DFT results

Formula  Case  Theory  Remark  Vertical level above valence band of Al0.25Ga0.75N (charge +2 to +1) [eV]  Relaxation energy after the vertical transition (charge +2 to +1) [eV]  Mass-weighted displacement ΔQ between the charge states (+2/+1) [amu^½ Å]
Ga on Si's site near the interface of SiO2 on the polar faces of Al0.25Ga0.75N  5.8 Å into the amorphous SiO2 from interface 2, the N face, (000-1), of Al0.25Ga0.75N against SiO2, at a site bonded to 4 O  HSE06 hybrid DFT  one site in one model; includes a wider rearrangement of the stack; involves a charge at which the stack's own anions bond to each other; not converged with the cell's size; this method missed its lab check; includes rebonding  2.58  1.99  18.0